r²SCAN gives Ti3Co3PbSi2 (P-62m) a volume per atom of 14.3 Å3/atom.

r²SCAN predicts that Ba2PbSnO6 (P4/mmm) has a volume per atom of 15.0 Å3/atom.